Calculated properties

compound	space group	system	method	result
ordered Ba$_{0.5}$Sr$_{0.5}$Te	No. 123	+1% uniaxial strain along [001]	PET-OMat-S (machine-learned potential)	energy difference ΔE with respect to the unstrained lattice 0.806 meV atom⁻¹; tension-positive uniaxial stress 0.617 GPa
ordered Ga$_{0.75}$Al$_{0.25}$N	No. 160	+0.8% uniaxial strain along [11-20]	r2SCAN	energy difference ΔE with respect to the unstrained lattice 0.671 meV atom⁻¹; tension-positive uniaxial stress 2.405 GPa
Mg2Zn3O5	I-4m2	-1% biaxial strain in the (001) plane	r2SCAN	energy difference ΔE with respect to the unstrained lattice 0.963 meV atom⁻¹; direction-averaged in-plane stress σ$_{ip}$ (positive for tension) -1.218 GPa
RbKAu$_2$SeS	No. 38	-0.5% biaxial strain in the (001) plane	r2SCAN	energy difference ΔE with respect to the unstrained lattice 0.155 meV atom⁻¹; direction-averaged in-plane stress σ$_{ip}$ (positive for tension) -0.165 GPa